{"compound": "rhombohedral CsK2InCl6", "space_group": "#148", "method": "BLYP", "calculated bandgap energy [eV]": 3.27}